| Crystal | Space group | System | Theory | Remark | Result |
|---|---|---|---|---|---|
| chalcopyrite-type CuPN2 | - | platinum replacing phosphorus, 1 in 8 | HSE06 | - | calculated largest energy gap near the Fermi level 1.839 eV; calculated energy gap between occupied and unoccupied states 0.431 eV; total spin moment per cell 1 Bohr magnetons; largest local spin magnetic moment μ_spin 0.241 Bohr magnetons |
| BaLa2FeS5 | I4/mcm, tetragonal | neutral lanthanum monovacancy, 36-atom cell | r²SCAN+rVV10 | - | total spin moment per cell 19 Bohr magnetons; largest local spin magnetic moment μ_spin 3.552 Bohr magnetons |
| (110)-oriented CdHg2Se2Te surface | Cmc2_1, orthorhombic | 13.2 Å film | r²SCAN+D3(BJ)-ATM | doubtful: it includes the strain energy of another functional's geometry | specific surface energy 0.27 J m-2 |
| (100)-oriented Fe3N2 surface | Pnma, orthorhombic | 11.4 Å film | HISS | doubtful | vacuum work function 3.97 eV |
| GaAlSb2 | Pmm2, orthorhombic | lead replacing gallium (site 3 of 3), 1 in 6 | SCAN+rVV10 | - | calculated energy gap between occupied and unoccupied states 0.000 eV |
| nickel monoaluminide (NiAl) | P-3m1, trigonal | neutral interstitial oxygen atom, 54-atom cell, Al-rich | r²SCAN | doubtful: the cells may be in different spin or electronic states, so their differences needn't come from the stated change | E_form -3.97 eV |
| Y3RuGa3Ge2 | P-62m, hexagonal | - | PET-OMAD-S (machine-learned potential) | - | V/N 19.1 A^3/atom |
| ScHfRhZn | P4mm | - | r²SCAN+SOC | - | density of states within about 0.4 eV of the Fermi energy 0.631 states/eV per atom |
| Ta2Zn3Al3 | Pmmm, orthorhombic | gallium replacing zinc (next to 4 Al, 4 Ta and 4 Zn), 1 in 12 | TM | - | density of states within about 0.4 eV of the Fermi energy 0.362 states/eV per atom |
| 4Ha-tantalum diselenide | - | ruthenium replacing tantalum (site 1 of 3), 1 in 16 | r²SCAN+D3(BJ) | doubtful: the cells may differ in a second way, such as a distortion that only some of them made, so their differences needn't come from the stated change | unit-cell parameter a 3.441 Å; cell length c 25.70 Å; ΔV/V (per-atom volumes) -0.315 % |
| Ti2MoMn3 | P4/mmm | (110) surface, 8.3 Å film | r²SCAN | doubtful | vacuum work function 4.51 eV |
| NpOSe | P4/nmm, tetragonal | - | HSE06 | - | largest local spin magnetic moment μ_spin 3.199 Bohr magnetons |
| (100)-oriented β-lead(IV) oxide surface | P4_2/mnm, tetragonal | 10.0 Å film | HSE06 | - | ionization potential 8.55 eV |
| La2Ir2Au | P2/m | - | BLYP | - | calculated E_g 0.00 eV |
| Co2Ni3Cu | P-3m1, trigonal | - | r²SCAN+rVV10 | - | total magnetic moment per atom 0.95 μ_B/atom |
| Zr2V3Al | R-3m | neutral Al vacancy, 24-atom cell, from the pure elements | GGA-PBEsol | - | E_form 3.72 eV |
| Hf8C5N3 | R-3m, rhombohedral | neutral hafnium monovacancy (next to 4 C and 2 N), 32-atom cell, from the pure elements | SCAN+rVV10 | doubtful: it includes the strain energy of another functional's geometry | E_form 6.80 eV |
| (110)-oriented ZrPtPdIn surface | F-43m, cubic | 4.6 Å film | GGA-PBEsol | - | vacuum work function 4.19 eV |
| SiC2N4 | Pn-3m | F substituting for N, 1 in 16 | HSE06 | - | calculated largest energy gap near the Fermi level 5.194 eV; calculated energy gap between occupied and unoccupied states 5.194 eV |
| Hf2MoFe3 | R-3m | neutral Mo vacancy, 24-atom cell | r²SCAN | not the ground state | mean radial displacement of the defect's first coordination shell (positive outward) -0.071 Å; largest displacement magnitude among host-lattice atoms 0.071 Å |
| (11-20)-oriented CaTlSbCl6 surface | P312, trigonal | 7.0 Å film | HSEsol | - | E_vac − E_CBM 3.23 eV |
| La2I5 | P21/m | (110) surface, 7.7 Å film | SOGGA | doubtful: it includes the strain energy of another functional's geometry | specific surface energy 0.23 J m-2 |
| Mg2Au4AgAl | R-3m, rhombohedral | neutral magnesium-on-aluminum antisite, 32-atom cell, from the pure elements | LDA | doubtful: it includes the strain energy of another functional's geometry | E_form -0.30 eV |
| PdAu2In6 | Immm, orthorhombic | - | PET-MAD-S 1.6 (machine-learned potential) | without LO-TO splitting | highest-frequency Γ mode without LO–TO splitting 150 cm^-1 |
| (100)-oriented PdAg2 surface | Pnma, orthorhombic | 11.5 Å film | GAM | - | vacuum work function 4.28 eV |
| (100)-oriented KHBr2 surface | I4/mcm, tetragonal | 7.3 Å film | HISS+SOC | - | calculated E_g 6.17 eV |
| K4Li2AlGaP4 | I222 | - | GGA-PBEsol | - | bulk modulus B_0 30 GPa |
| Sc2HfNiCu2Al3 | Cm, monoclinic | neutral nickel-on-copper antisite, 27-atom cell | GGA-PBEsol | - | density of states within about 0.4 eV of the Fermi energy 0.560 states/eV per atom |
| TiNb3 | P4/mmm, tetragonal | scandium replacing niobium (next to 4 Nb and 4 Ti), 8.33% Sc | GGA-PBEsol | - | density of states within about 0.4 eV of the Fermi energy 1.465 states/eV per atom |
| RbNbCl6 | R-3m, rhombohedral | - | PET-MAD-S 1.6 (machine-learned potential) | - | elastic stiffness constant C44 7.08 GPa; polycrystalline Poisson's ratio ν (Hill average) 0.314 |
| PoBiBr | P3m1, trigonal | freestanding sheet, 2 layers | MS0 | - | calculated E_g 0.41 eV |
| Ir2Rh | Immm, orthorhombic | - | HSE06 | - | density of states within about 0.4 eV of the Fermi energy 0.735 states/eV per atom |